First-principles data

| formula | case | theory | remark | vacuum work function [eV] |
|---|---|---|---|---|
| ReSSe | atomically thin sheet | DFT (PBE) | doubtful | 4.03 |
| NbO2 | atomically thin sheet | DFT (PBE) | - | 7.04 |
| Ge2S2TeSe | atomically thin sheet | DFT (LDA) | doubtful | 5.05 |
| Hf4Se3S3Te2 | sheet, on the lattice of Pt4Se3S3Te2 | DFT (PBE) | doubtful | 5.06 |
| C | atomically thin sheet, biaxial in-plane strain ε = -0.5% | hybrid DFT (HSE06) | doubtful | 4.22 |
| MnPS3 | atomically thin sheet | DFT (LDA) | - | 4.64 |
| AgGaSSe | sheet, on the lattice of InGaSSe | DFT (PBEsol) | doubtful | 4.97 |
| SbTaSe4 | atomically thin sheet | DFT (PBE) | - | 5.20 |